Computed values

| Formula | Symmetry | System | Method | Shear modulus μ [GPa] | Modulus of elasticity in tension [GPa] | experimental value |
|---|---|---|---|---|---|---|
| intermetallic Pr3ScBi5 | P6_3/mcm, hexagonal | - | r2SCAN | 27 | 70 | - |
| B2 TbMg | - | - | PBE | 21 | 53 | - |
| SrMg(BF4)F3 | P2_1/m, monoclinic | - | r2SCAN+rVV10 | 26 | 71 | - |
| Na2BeSi3 (sodium beryllium silicide) | Pmma, orthorhombic | - | r2SCAN+rVV10 | 34 | 81 | - |
| La2TeI2 | R-3m, rhombohedral | - | r2SCAN+rVV10 | 9 | 23 | - |
| kutnohorite CaMn(CO3)2 | - | - | r2SCAN | 39 | 102 | - |
| LiCoRhSb (lithium cobalt rhodium antimonide) | P4/nmm, tetragonal | - | r2SCAN | 73 | 185 | - |
| Be4B | P4/nmm | - | PBE | 151 | 332 | shear modulus 135 GPa (ceramic, contains BeO and BeB2 impurities and some porosity) |
| BaLa2Se4 | I-42d | - | r2SCAN | 29 | 73 | - |
| YCCl | C2/m, monoclinic | - | r2SCAN+rVV10 | 19 | 49 | - |
| NaNH2 | I-4, tetragonal | - | r2SCAN | 4 | 11 | - |
| WMoReB6 (tungsten molybdenum rhenium boride) | P3m1, trigonal | - | r2SCAN | 249 | 597 | - |
| KGd2CuS4 | Cmcm | - | r2SCAN+rVV10 | 34 | 85 | - |
| LiW6Ge (lithium tungsten germanide) | Pm-3, cubic | - | r2SCAN | 133 | 341 | - |
| Nb2InB2 (niobium indium boride) | P4/mbm, tetragonal | - | r2SCAN | 86 | 225 | - |
| SrMo2O7 (strontium molybdenum oxide) | C2/c, monoclinic | - | r2SCAN | 12.6 | 33.9 | - |
| intermetallic Hf3ZrNi2 | Fmm2, orthorhombic | - | PBE | 24 | 67 | - |
| SrBiCuTe3 (strontium bismuth copper telluride) | Cmcm, orthorhombic | - | r2SCAN+rVV10 | 14 | 38 | - |
| LiCaN (lithium calcium nitride) | P-62m, hexagonal | - | r2SCAN | 47 | 120 | - |
| Tl2AgTaS4 (thallium silver tantalum sulfide) | C2/c, monoclinic | - | r2SCAN+rVV10 | 8 | 20 | - |
| intermetallic NaLiPt2Zn4 | P4/mmm, tetragonal | - | r2SCAN | 33 | 89 | - |
| TiVN2 (titanium vanadium nitride) | R-3m, rhombohedral | spin polarisation off | PBE | 182 | 453 | - |
| CdCN2 | R-3m, rhombohedral | - | r2SCAN | 24 | 66 | - |
| brannerite-type MgV2O6 | - | - | r2SCAN+rVV10 | 52 | 133 | - |